compound & system & method & H···O distance from the defect H atom to the nearest acceptor it points toward [Å] & N–H bond length at the defect [Å] \\
\hline
rhombohedral perovskite AlLaO$_3$ & H-N pair (H$_{\mathrm{i}}$–N$_{\mathrm{O}}$), charge 0, C1 symmetry & HSE06 at r²SCAN's lattice & 2.015 & 1.005 \\